DFT results

At the r²SCAN+rVV10 level, the (20-21) surface of HgO (P3221) (ending in O over half a plane of Hg and Hg, from the bulk band edges) shows an ionization energy of 6.39 eV.
According to r²SCAN+rVV10, the (001) surface of BaLa2Te4 (Cmcm) (ending in Te over La, from the bulk band edges) has an ionization energy of 5.21 eV.
According to r2SCAN meta-GGA, the (210) surface of Pb2MgWO6 (Fm-3m) (ending in half a plane of Pb2O2 over MgWO4, from the bulk band edges) has an ionization energy of 6.12 eV.
At the HSE06 hybrid DFT level, the (0001) surface of Fe2(SO4)3 (R-3) (ending in Fe over 3 O, from the bulk band edges) shows an ionization energy of 10.32 eV.
At the HSE06 hybrid DFT level, the (001) surface of NiSb2F12 (P-1) (ending in F over F, F and Sb, from the bulk band edges) shows an ionization energy of 11.42 eV.
According to HSE06 hybrid DFT, a (001) slab of alpha-strontium aluminate (terminated by SrO over SrO, from the bulk band edges) has an ionization energy of 6.53 eV.
At the r2SCAN meta-GGA level, the (001) surface of Sr5Zr3F22 (P21212) (ending in Sr over Sr and 2 F, from the bulk band edges) shows an ionization energy of 8.16 eV.
According to HSE06 hybrid DFT, a (001) slab of CuCd2(PO4)2 (P-1) (terminated by O over O and Cd, from the bulk band edges) has an ionization energy of 7.66 eV.
According to r2SCAN meta-GGA, a (110) slab of AgGaSeS (I2_12_12_1) (terminated by Se over AgGa, from the bulk band edges) has an ionization energy of 5.86 eV.
According to r²SCAN+rVV10, the (103) surface of Ag2MgSnSe4 (I-42m) (ending in Se over Sn, from the bulk band edges) has an ionization energy of 5.60 eV.
At the r²SCAN+rVV10 level, the (100) surface of Sr2SnSbAs (P21/m) (ending in SnSb over Sr, from the bulk band edges) shows an ionization energy of 3.99 eV.
According to HSE06 hybrid DFT, the (001) surface of RuSbTe (P21) (ending in Te over Sb, from the bulk band edges) has an ionization energy of 4.92 eV.
According to HSE06 hybrid DFT, a (001) slab of Sr2SnO4 (strontium orthostannate) (Cmce) (terminated by half a layer of O over O, from the bulk band edges) has an ionization energy of 7.06 eV.
At the r2SCAN meta-GGA level, a (100) slab of BaSm2PtO5 (P4/mbm) (terminated by Sm over 2 O, from the bulk band edges) (remark: 4f levels left out) shows an ionization energy of 3.54 eV.
According to r²SCAN+rVV10, a (001) slab of CuInTeS (I2_12_12_1) (terminated by half a layer of Te over In, from the bulk band edges) has an ionization energy of 4.41 eV.
At the HSE06 hybrid DFT level, a (10-11) slab of Cs3Y2Br9 (R-3c) (terminated by Br (out of CsBr2) over Br, CsBr (out of CsBr2) and Y, from the bulk band edges) shows an ionization energy of 7.70 eV.